Computed values

tetragonal ordered Nb$_{0.5}$Ta$_{0.5}$Al$_{3}$ [No. 123]
functional: DFT (r2SCAN)
energy of formation: -0.43 eV/atom